Simulation summary

interstitial H in amorphous In-Ga-Zn oxide (In:Ga:Zn = 4:1:1), charge -1, as a hydroxyl whose O is bonded to In at 2.07 Å, In at 2.21 Å, In at 2.54 Å, with the next O 2.08 Å from H by DFT (r2SCAN) (remark: a learned potential made the glass; this method's wavenumbers just missed their lab check) -> harmonic wavenumber of the O–H stretching mode 3599 1/cm, bond length d(O-H) 0.973 Å, Bader net charge on hydrogen 0.57 e
reaction RuO(Cp)* → Ru(Cp)* + O* on Ru(10-15) by rev-vdW-DF2 (remark: this method puts whole depositions too far uphill) -> Δ<sub>r</sub>E for separately adsorbed species -0.75 eV